First-principles data

the aqueous cleavage of the Ge-Si bond of GeH(SiH3)2-SiH3 (a cluster model of SiGe) by HF, 3 further explicit waters, etchant at 1 mol/L, direct path with no adduct by LC-ωPBE-D3(BJ)/SMD//B3LYP-D4 (remark: this method missed its lab check) → reactant-complex free energy at 25 °C, referenced to the free reactants 32.0 kJ/mol, Gibbs free energy of the transition state (Ge–F formation, Ge–Si cleavage, 4 H transfers) relative to the separated reactants at 25 °C 195.2 kJ/mol, free energy of the product complex with respect to the isolated reactants at 25 °C 34.3 kJ/mol
one Ru adatom on the Ta(110) surface biaxially compressed by 3% by RPBE (remark: not checked against measurements) → lowest hopping diffusion barrier 0.615 eV